With ωB97M-V//r2SCAN+rVV10, we obtain for N2O on an initially clean (100) surface of Si0.5Ge0.5 with tilted (buckled) dimers in a p(2×2) arrangement (molecular adsorption, coverage 0.82 nm⁻²) (remark: the same calculation in r2SCAN+rVV10 missed its lab check; one random arrangement of the alloy; at best metastable, as a reacted form is lower in r2SCAN+rVV10) an adsorption energy (negative if bound) of -0.22 eV. With LDA, we obtain for Mg and Sn co-doped wurtzite GaN (25% and 25% of cation sites, respectively) (single-domain, fully relaxed Ga24Mg12Sn12N48 supercell, one special quasi-random structure) (remark: not checked against measurements; the gap is narrow, which makes responses unsure) a C11 of 276 GPa, a C12 of 117 GPa, a C13 of 94 GPa, a C33 of 285 GPa and a C44 of 72 GPa. Calculations on the splitting of a free RhH2Cl molecule into neutral RhH2 and Cl fragments with B2GP-PLYP-D3(BJ)//ωB97X-D3(BJ) (remark: not checked against measurements; a species has a lower, rearranged form) yield a dissociation energy at 0 K of 3.15 eV. With rev-vdW-DF2, we obtain for (CH3)3CNH2 on Si-terminated TaSi2(10-12) a minimum adsorbate–surface N–Si distance of 2.04 Å, a r(C–C) within the adsorbate of 1.53 Å and an intramolecular C–N bond length of the adsorbed species of 1.51 Å. With transition-state theory on r2SCAN+rVV10, we obtain for the reaction [C2H3O2]* + AlMe2(OiPr) → Me* + [C2H3O2]AlMe(OiPr)* (AlMe2(OiPr) = isopropoxodimethylaluminium) at a full inhibitor layer of acetic acid (bound by AcOH + OH* → C2H3O2* + H2O; 5.4 per nm²), less one molecule per cell, on amorphous Al2O3 with 7.2 OH per 100 Å² of surface (1.11 nm² periodic slab, gas held at 10 Pa) (remark: not checked against measurements; an unconfirmed saddle; one patch of a glass that a learned potential made; the product can fall back, so it assumes a further step that takes 1 s; the reference layer relaxed to a lower form; the slab has a lower form; with estimated vibrations) a log10 of the net turnover frequency in s⁻¹ at 150 °C, neglecting competing reactions of -16.0, a log10 of the net turnover frequency in s⁻¹ at 250 °C, neglecting competing reactions of -14.2 and a log10 of the net turnover frequency in s⁻¹ at 350 °C, neglecting competing reactions of -14.7. With transition-state theory on optB88-vdW//r2SCAN+rVV10, we obtain for the reaction Ru(tmm)(CO)3 → Ru(tmm)(CO)2* + CO (Ru(tmm)(CO)3 = tricarbonyl(trimethylenemethane)ruthenium) at a full inhibitor layer of bis(dimethylamino)dimethylsilane (bound by SiMe2(NMe2)2 + H* → SiC4H12N* + C2H7N; 0.7 per nm²) on amorphous SiO2 with a methylated surface, used as a model of SiOCH, having 2.8 Si-CH3 and 1.4 OH per square nanometer (1.45 nm² periodic slab, gas held at 10 Pa) (remark: not checked against measurements; from a constrained structure, not a true saddle; one patch of a glass that a learned potential made; the constraint may raise the top; the slab may have a lower form; with estimated vibrations) a log10 of the rate constant from the adsorbed state in s⁻¹ at 250 °C of -11.9. With optB88-vdW//rev-vdW-DF2, we obtain for AlH3I(ads) + TiI3(ads) → TiHI3(ads) + AlH2I(ads) on Al-terminated γ-TiAl(110) (remark: the same calculation in rev-vdW-DF2 missed its lab check; a bond is so stretched that an adsorbate may be little more than its pieces; the saddle is only one stage's, and another may be higher; DFT didn't follow the whole path) an E_a relative to separately adsorbed reactants of 0.25 eV. Calculations on the gas-phase reaction BMe2(NEt2) → BMe2(NHEt) + C2H4 with PBE0-D3(BJ) (remark: not checked against measurements) yield a Δ‡H at 298 K (one step) of 338.9 kJ/mol and an entropy change from reactants to transition state at 298 K and 1 bar, one step of 0 J/(mol K). With HSE06 on r2SCAN+rVV10 geometries, we obtain for vacancy-compensated Al-doped Pca2₁ Hf0.5Zr0.5O2, Al on 6.25% of cation sites and vacancies on 1.56% of O sites (film orientation (111), -2% biaxial strain, single quasi-random Hf15Zr15Al2O63 supercell, lowest unconstrained path located for switching 32 formula units) (remark: not checked against measurements; the polar phase is strongly distorted) an energy barrier to polarisation reversal, ΔE_b of 46.9 meV per formula unit. With ωB97M-V//ωB97X-D3(BJ), we obtain for gaseous Ga(vinyl)3 (name: trivinylgallium) a C 2p character of the orbital vacated on vertical ionization of 62 %, a H 1s character of the orbital vacated on vertical ionization of 17 %, a Ga 4p character of the orbital vacated on vertical ionization of 12 %, a C 2s character of the orbital vacated on vertical ionization of 6 % and an rms radius of the hole orbital for vertical ionization of 2.1 Å. Calculations on interstitial Re in diamond cubic Si (Fd-3m) (charge -1, spin 1, about Td symmetry, nucleus: Si with 4 Si at 2.36 Å, 6.08 Å from the atom with the most spin, mean of 24 alike) with r2SCAN on HSE06 geometries (remark: sensitive to the k-mesh) yield a spin-up minus spin-down electron count in the atom's Voronoi cell of 0.006 electrons. With LDA, we obtain for t-Hf0.5Zr0.5O2:Gd (P42/nmc) with 6.25% Gd on the cation sublattice and 1.56% charge-compensating V_O on the O sublattice (Hf15Zr15Gd2O63 SQS supercell, one configuration, matched to the polar phase's (001) plane at +3% biaxial strain, own lowest-energy orientation) (remark: not checked against measurements; the tetragonal cell is distorted, and is tetragonal only on average) a shortest cell edge in the pseudocubic setting of 4.967 Å, a median of the three pseudocubic lattice parameters of 5.166 Å and a largest of the three pseudocubic cell lengths of 5.369 Å. Calculations on yttrium replacing zinc (Y(Zn)) in zincite (zinc monoxide) (most favourable atomic arrangement for each defect charge) with r²SCAN (remark: not checked against measurements) yield a V_rel (q = +1, E_F = VBM) of 11.7 Å^3, a relaxation volume ΔV_rel of the +1 charge state, Fermi energy at the conduction band edge of 13.3 Å^3, a formation energy shift per percent of tensile biaxial (001) strain, q = +1, at E_F = E_V of -166 meV/% and a strain derivative of the defect formation energy under uniaxial tension along [100], charge state +1, Fermi level at the VBM of -44 meV/%. Calculations on a divacancy (V2) (V(Ge)–V(Ge)) in diamond-cubic germanium (at the measured lattice, charge -1, spin 1/2, about Cs symmetry, nucleus: Ge with 4 Ge at 2.45 to 2.54 Å, 3.97 Å from the atom with the most spin, mean of 2 alike) with r2SCAN on HSE06 geometries (remark: this charge is never the stable one; may be spin-contaminated; the isotropic part lacks core polarization) yield an isotropic component of the germanium-73 hyperfine tensor of -12.0 MHz and an anisotropic ⁷³Ge hyperfine coupling constant b (A∥ = a + 2b) of -1.58 MHz. Calculations on w-GaN:La with La at 16.7% of cation sites (film orientation (0001), 0% biaxial strain, single quasi-random Ga40La8N48 supercell, lowest unconstrained path located for switching 48 formula units) with r2SCAN+rVV10 yield a saddle-point volume per cation site of 26.12 Å^3, a lattice parameter ratio c/a of the transition-state structure of 1.659 and a calculated energy gap (at the transition state) of 1.75 eV. With HSE06, we obtain for Ti on Si's site next to a vacancy of C in 4H-SiC (P63mc) (4H polytype, charge -1, spin 1/2, on the hexagonal site of C and the quasi-cubic site of Si, about Cs symmetry, nucleus: Si with 4 C at 1.88 to 1.89 Å, 5.18 Å from the atom with the most spin, mean of 2 alike) (remark: the isotropic part lacks core polarization) a ²⁹Si isotropic hyperfine coupling constant of -28.3 MHz and an anisotropic ²⁹Si hyperfine constant b (A∥ = a + 2b) of -3.17 MHz. Calculations on a C atom (bonded to N and 2 C; C-N 1.36 Å, C-C 1.40 to 1.41 Å) of intact adsorbed benzotriazole on Ir(111), with a quarter layer of O in fcc hollows (2×2) (coverage 0.98 per nm²) with r2SCAN ΔSCF on r2SCAN+rVV10 geometries (remark: its lab check passed, but had no case like this) yield a C 1s core-electron binding energy (CEBE) from E_F on a scale anchored to one measured line of 285.30 eV. With r2SCAN+rVV10, we obtain for the reaction Al-N + H2 → Al-H + H-N of one molecule with one Al-N bond in amorphous-phase AlN (at one 2.04 Å bond picked for a low transition state, with the attacked Al bonded to 4 N, and the leaving N to 4 Al at angles of 87°, 114° and 116° to the bond, at the transition state) (remark: a learned potential made the glass) a net Bader charge of the aluminum atom under attack of 2.39 e, an atoms-in-molecules (AIM) net charge of the leaving nitrogen of -2.24 e, a QTAIM charge of the molecule's attacking H atom of -0.33 e and a Bader effective charge of the H atom that undergoes transfer of 0.15 e. With r2SCAN+rVV10, we obtain for one Ti atom on free-standing monolayer h-BN with a divacancy (remark: not checked against measurements; leaving the opening costs more) a through-plane migration barrier across the sheet from the landing site of 0.63 eV. Calculations on SiH3 adsorbed on Si-terminated CoSi2(111) precovered with 1.8 PF3 per nm² (1.12 nm² cell) with rev-vdW-DF2 yield a minimum adsorbate–surface Si–Co distance of 2.38 Å, a shortest adsorbate-surface Si-Si bond length of 2.90 Å and a d_max(Si-H) within the adsorbate of 1.51 Å. With rev-vdW-DF2, we obtain for Au_2/graphene (most stable cluster geometry obtained, surface reaction not included) (remark: the same calculation in r2SCAN+rVV10 missed its lab check) an energy released per atom when isolated adatoms aggregate into the cluster (positive if exothermic) of 1.20 eV, a detachment energy of one atom to an isolated adatom of 2.41 eV, a formation energy per atom with respect to bulk metal of 1.78 eV and a mean adsorption energy per atom relative to free atoms (positive = exothermic) of 1.59 eV. With r²SCAN, we obtain for a Ga atom (bonded to 4 O; 2.71 Å from the defect) at interstitial H (charge -1; as H on metal; nearest metals Zn at 1.7 Å, In at 2.0 Å, Ga at 2.7 Å, In at 3.2 Å and In at 3.3 Å) in amorphous In-Ga-Zn oxide (In:Ga:Zn = 2:1:1) (remark: not checked against measurements; a learned potential made the glass; usually not the lowest form at this charge; without the cell's charged background, about 0.2 eV higher per unit of positive charge; with the core hole its sign may differ) an initial-state chemical shift of the Ga 1s binding energy from its mean in the defect-free film of 0.28 eV and an initial-state contribution to the Ga 1s binding energy shift, referenced to the same atom with no defect present of 0.04 eV. Calculations on F on O's site in amorphous In-Ga oxide (In:Ga = 1:5) with DD-PBE0 (remark: a learned potential made the glass; not checked against measurements) yield an RMS deviation of the O vacancy filling reaction energy from its site average (source ½F2, q = 0 unfilled and +1 filled, electron chemical potential at the CBM) of 0.41 eV and an RMS deviation of the O vacancy filling reaction energy from its site average (source ½F2, q = +2 unfilled and +1 filled, electron chemical potential at the CBM) of 0.63 eV. With r2SCAN-D4//ωB97X-D3(BJ), we obtain for electron-induced heterolytic cleavage of gas-phase SeCl into the Se cation and the Cl anion (remark: not checked against measurements) a reaction threshold energy from thermochemistry at 0 K of 9.06 eV. Calculations on splitting of SiH(CH3)3* into co-products SiH(CH3)2* and CH3* on the (111) face of nickel with harmonic transition-state theory on optB88-vdW//rev-vdW-DF2 (remark: the same calculation in rev-vdW-DF2 missed its lab check on barriers; it probably has a faster way to split) yield a log₁₀ of the forward rate constant k_f (s⁻¹) at 200 °C of -2.2, a log₁₀ of the forward rate constant k_f (s⁻¹) at 300 °C of 0.1, a log₁₀ of the forward rate constant k_f (s⁻¹) at 400 °C of 1.7, a log₁₀(k_−1/s⁻¹), reverse step, per site with θ = 1 for each reacting adsorbate, T = 300 °C of -6.2 and a reactive sticking coefficient at 300 °C (log10) of -10.5. With binary-encounter-Bethe (BEB) theory on Hartree-Fock orbitals with an ωB97M-V threshold, we obtain for gaseous AlH2(SiMe3) (name: dihydrido(trimethylsilyl)aluminium) (remark: not checked against measurements) a σ_max (total electron-impact ionization) of 16.3 Å² and an electron energy at the ionization cross section maximum of 64 eV. With RPBE//rev-vdW-DF2, we obtain for a rhodium monosilicide(111) slab (Pnma) (outer planes as cut: Si/Rh/Si2/Rh at depths of 0.0/0.2/0.3/0.4 Å, axes: 5.6 × 3.1 × 6.4 Å) (remark: not checked against measurements) a surface energy σ (at mid-range chemical potentials) of 1.51 J m-2. Calculations on the formation of Ru* and Cl* from RuCl* on the Ru(0001) surface with O preadsorbed at an areal density of 11.8 nm⁻² (1.02 nm² surface supercell) with harmonic transition-state theory on optB88-vdW//rev-vdW-DF2 (remark: the same calculation in rev-vdW-DF2 missed its lab check on clean surfaces' barriers; the layer rearranges into a higher form than its reference, and a lower one may exist; no saddle, and the path may rise further) yield a log₁₀ of the forward rate constant k_f (s⁻¹) at 200 °C of 6.1, a log₁₀ of the forward rate constant k_f (s⁻¹) at 300 °C of 7.2, a log₁₀ of the forward rate constant k_f (s⁻¹) at 400 °C of 7.9 and a log₁₀(k_−1/s⁻¹), reverse step, per site with θ = 1 for each reacting adsorbate, T = 300 °C of 13.0. Calculations on one Re atom on defect-free freestanding single-layer 1H-MoSe2 (adsorption site, 81-atom periodic sheet) with r2SCAN+rVV10 yield an energy of the highest occupied state referenced to the atom-side vacuum level of -4.91 eV and a LUMO energy relative to the vacuum level on the atom's side of -4.20 eV. With HSE06, we obtain for a boron interstitial defect (B(i)) in ordered Sc0.125Al0.875N (Cm) (alloy with an ordered atomic arrangement) a closest boron–nitrogen distance, charge state +3 of 1.46 Å, a closest boron–nitrogen distance, charge state +2 of 1.53 Å, a closest boron–nitrogen distance, charge state +1 of 1.59 Å, a closest boron–nitrogen distance, charge state -1 of 1.40 Å, a closest boron–nitrogen distance, charge state -2 of 1.45 Å and a closest boron–nitrogen distance, charge state -3 of 1.58 Å. Calculations on an antiparallel bilayer of HfS2 on ZrS2 in AbC CbA stacking (sites lettered from the bottom, anions in capitals, strained to a common lattice) with rev-vdW-DF2 (remark: not checked against measurements) yield an electrostatic potential difference (vacuum above minus vacuum below) of 41.2 mV. With r2SCAN+rVV10, we obtain for an O atom (in Cl4MoO; bonded to Mo) of reacted MoOCl4 (split into Cl3MoO (on O) and Cl (on Hf)) on a-HfO2 functionalized with OH at 6.7 groups/nm² (adsorption density 0.84 nm⁻²) (remark: one small patch, and a learned potential made the glass; other products may be lower) an internuclear distance of the oxygen-molybdenum bond of 1.67 Å and a perpendicular height above the outermost heavy atom of the adsorbate-free substrate of 2.1 Å.